Calculated properties

| compound | system | theory | remark | mean size of the quadrupole coupling C_Q of ⁶⁷Zn (over all) [MHz] | mean size of the quadrupole coupling C_Q of ⁶⁷Zn (over the 15 bonded to 4 O) [MHz] | mean size of the quadrupole coupling C_Q of ⁶⁷Zn (over the 9 bonded to 5 O) [MHz] |
|---|---|---|---|---|---|---|
| a-InZnO (In:Zn = 2:1) | 24 Zn atoms, pristine structure from quench run 7 | DFT-r2SCAN | such values missed their lab check; a learned potential made the glass | 19.9 | 21.9 | 16.6 |